InGaZnO₄ in a low-density amorphous state at 5.24 g/cm³, O atom (neighbours Ga at 1.87 Å (which has 5 O), Zn at 1.96 Å (4 O), In at 2.10 Å (5 O)), sample 4, generated by quenching, no defect introduced, smeared by 1 eV, energy axis anchored to the peak position measured for ZnO | r²SCAN with half a core hole (remark: not checked against measurements; a learned potential made the glass) | peak cross-section of the O K-edge absorption (1st of 3 peaks) 1.13 Mb | peak cross-section of the O K-edge absorption (2nd of 3 peaks) 0.99 Mb | peak cross-section of the O K-edge absorption (3rd of 3 peaks) 0.54 Mb